[DFT-PBEsol] GeSiO4 [C2221], +1% uniaxial strain along [001] (remark: without LO-TO splitting): top optical phonon = 1097 cm⁻¹
[revPBE] PdCoNi₂ [F4̄3m]: net moment = 0.87 μB per atom
[DFT-PBE] Ba₃ZrSn₂O₉ [Cmmm], -1.5% biaxial strain in the (001) plane: lattice constant a = 5.845 Å, lattice constant b = 17.53 Å, lattice constant c = 4.259 Å, density = 6.731 g/cm³, mean distance to the nearest neighbour = 2.243 Å, shortest distance from Ba to its first shell of neighbours = 2.896 Å
[DFT-PBEsol] WMoB₄ [R3̄m], -1.5% biaxial strain in the (10-10) plane: lattice constant a = 3.006 Å, lattice constant c = 41.09 Å, density = 10.13 g/cm³, mean distance to the nearest neighbour = 1.914 Å, shortest distance from W to its first shell of neighbours = 2.186 Å, longest distance from W to its first shell of neighbours = 2.361 Å
[DFT (LDA)] Sn₃SeO₆ [P1̄], +1.6% biaxial strain in the (001) plane, other dimensions held: mean electron mass = 0.64 electron masses
[DFT-PBE] Sc₂InGaO₆ [R3], R3 order with 100% unlike pairs: lattice constant a = 5.346 Å, lattice constant c = 14.35 Å, density = 5.196 g/cm³, mean distance to the nearest neighbour = 2.043 Å
[DFT-PBEsol] GeSi₇ [R3], +2.4% biaxial strain in the (0001) plane, other dimensions held: calculated band gap = 0.00 eV
[PBEsol+U] ZrSi₂O₆ [C222]: calculated band gap = 5.13 eV
[DFT-PBEsol] TaNbS5 [I4mm], at 1 GPa: volume = 33.0 Å³ per atom
[DFT-PBE] AuPdSn₂ [P3̄m1]: density of states within about 0.2 eV of the Fermi level = 0.387 states/eV per atom, mean Fermi velocity = 9.123 10⁵ m/s
[DFT (LDA)] TiAsCl [P3m1]: bulk modulus = 38 GPa
[DFT-PBEsol] BaK2S2 [P-3m1]: mean electron mass = 0.32 electron masses